{"formula": "Li13Ti15C135 (lithium titanium carbide)", "sg": "Cmmm, orthorhombic", "xc": "DFT (r2SCAN)", "shear modulus [GPa]": 104, "Young's modulus [GPa]": 250}
{"formula": "Zr8C4N3", "sg": "C2/m, monoclinic", "xc": "DFT (r2SCAN)", "shear modulus [GPa]": 153, "Young's modulus [GPa]": 373}
{"formula": "CuFe(BO3)2", "sg": "R-3, rhombohedral", "xc": "r2SCAN+U", "shear modulus [GPa]": 102, "Young's modulus [GPa]": 258}
{"formula": "NiMo6S8", "sg": "P-1", "xc": "DFT (r2SCAN)", "shear modulus [GPa]": 28, "Young's modulus [GPa]": 74}
{"formula": "LuMn4C4 (lutetium manganese carbide)", "sg": "I4/m, tetragonal", "xc": "DFT (r2SCAN)", "shear modulus [GPa]": 74, "Young's modulus [GPa]": 193}
{"formula": "CuBS2", "sg": "C222, orthorhombic", "xc": "DFT (r2SCAN)", "shear modulus [GPa]": 69, "Young's modulus [GPa]": 174}
{"formula": "MnAl2VS5 (manganese aluminum vanadium sulfide)", "sg": "P2/m, monoclinic", "xc": "DFT (r2SCAN)", "shear modulus [GPa]": 20, "Young's modulus [GPa]": 49}
{"formula": "Ti5NbTe8 (titanium niobium telluride)", "sg": "Pm, monoclinic", "xc": "DFT-PBEsol", "shear modulus [GPa]": 44, "Young's modulus [GPa]": 110}
{"formula": "Fe3Co4In intermetallic", "sg": "Im-3m, cubic", "xc": "DFT (r2SCAN)", "shear modulus [GPa]": 103, "Young's modulus [GPa]": 260}
{"formula": "Fe6AlGe", "sg": "P4/mmm", "xc": "DFT (r2SCAN)", "shear modulus [GPa]": 66, "Young's modulus [GPa]": 175}
{"formula": "PtGa intermetallic", "sg": "P6_3/mmc, hexagonal", "xc": "DFT (r2SCAN)", "shear modulus [GPa]": 11, "Young's modulus [GPa]": 33}
{"formula": "cubic potassium tantalum oxide", "xc": "DFT (r2SCAN)", "shear modulus [GPa]": 135, "Young's modulus [GPa]": 334, "measured": "shear modulus = 124 GPa, Young's modulus = 316 GPa"}